Simulation summary

We ran transition-state theory on optB88-vdW//r²SCAN+rVV10 (no better than guessing on published processes) on the initial uptake of MoF6 with no inhibitor on bare NiAl(110) compared with a-Si3N4 terminated by 4.3 NH2 and 4.3 NH groups per nm² (precursor partial pressure 10 Pa) (remark: r2SCAN+rVV10 missed its lab check on sticking probabilities; first steps on ideal surfaces, not a film's selectivity; one patch of a glass that a learned potential made; the slab has a lower form; this approach missed its lab check on selectivity; uptake on NiAl(110) may be too high) and found that its log10 of the uptake rate on NiAl(110) over that on Si3N4 at 250 °C is 0.5 and its log10 of the uptake rate on NiAl(110) over that on Si3N4 at 400 °C is 1.8.